Simulation summary

| Crystal | Symmetry | Functional | Net moment [μB per atom] |
|---|---|---|---|
| VNbN2 | P4/mmm | DFT-PBEsol | 0.19 |